DFT results

Compound & Case & Theory & Remark & Result \\
\hline
a-SiO₂ surface at a coverage of 4.1 OH/nm² & band of the twist of CH2 bonded to C and Si (mixed with the rock of CH3 bonded to C; the lower in wavenumber of 2 such; one mode per cell) at the reacting site after the step O-H* + Si(nPr)(OMe)3 → O-Si(nPr)(OMe)2* + MeOH, computational cell 1.5 nm² in area & r2SCAN+rVV10 & one small patch, and a learned potential made the glass; the product may have lower forms & contrib. of named motion to band 46 % \\
one Sb atom on substrate-free graphene with a V6 hole (one C6 ring removed) and one H attached to each of its 6 rim atoms & - & HSE06+rVV10 on r2SCAN+rVV10 geometries & not checked against measurements; assumes that the spin changes freely & penetration barrier through the sheet from the landing site 1.62 eV \\
amorphous multicomponent oxide with In, Ga and Zn cations in a mole ratio of 1:2:1 & O atom (bonded to 2 Ga and 1 Zn; 3.83 Å from the defect) at an O vacancy holding one H (charge -1; as H on metal; the missing O was bonded to 1 In, 1 Ga and 1 Zn; nearest metals In at 2.0 Å, Zn at 2.1 Å, Ga at 2.6 Å, Ga at 3.2 Å and Zn at 3.5 Å) & LAK on r2SCAN geometries & such values missed their lab check; a learned potential made the glass; metals trap two of the electrons, and in HSE06 such forms are almost never as stable as charge +1; includes a lasting rearrangement of the glass & electric quadrupole coupling constant C_Q of the O-17 nucleus 5.13 MHz \\
bare Ru(0001) surface & Si atom (in C2H6NSi; bonded to N, and to 3 Ru of the surface) of reacted SiH3(NMe2) (split into C2H6NSi (on Ru) and 3 × H (on Ru)), adsorbed at an areal density of 0.99/nm² & PBEsol ΔSCF on r2SCAN+rVV10 geometries & not checked against measurements; other products may be lower & core-level Si 2p3/2 binding-energy shift (relative to Si bonded to 3 H and N in gaseous SiH3(NMe2), after adding the adsorbate-free surface's work function) -1.86 eV \\